First-principles data

formula & space group & system & theory & average electron effective mass [m₀] \\
\hline
indium gallium aluminum oxide InGa$_2$AlO$_6$ & R3 & - & DFT (LDA) & 0.27 \\
Ga$_2$TeSe & P3m1 & free-standing 2D crystal, 1 monolayer & revPBE+D3(BJ) & 0.16 \\
NaSc2AgO4 & C2/m & - & DFT-PBEsol & 0.48 \\
BiPTa2O4S4 & Cm & sheet, 1 layer & PBE+D3(BJ) & 0.64 \\
ScInGe$_2$O$_7$ & C2 & - & DFT (LDA) & 0.39 \\
PbSbAsO$_6$ & P312 & - & DFT (LDA) & 0.36 \\
Ge$_2$PBr & Pmn2$_1$ & - & rev-vdW-DF2 & 0.37 \\
SnGeS4 & P2/m & - & DFT (LDA) & 0.44 \\
AlInGa4As6 & C222 & - & rSCAN & 0.04 \\
zinc metastannate & C2/m & - & DFT (LDA) & 0.18 \\
Ti$_2$SiGeO$_8$ & Immm & - & DFT-r2SCAN & 0.75 \\
indium aluminum gallium nitride In$_2$AlGa$_3$N$_6$ & Cm & - & DFT-PBE & 0.12 \\
2H-WSSe & P6$_3$mc & free-standing 2D crystal, 2 layers thick & PBE+D3(BJ) & 0.60 \\
La$_3$YTa$_2$Nb$_2$O$_{16}$ & C2 & - & DFT-PBEsol & 2.82 \\
In2Al3P2As3 & R3m & - & PBE+D3(BJ) & 0.36 \\
GeBi2Te4 & R-3m & sheet, 1 layer & r2SCAN+rVV10 & 0.12 \\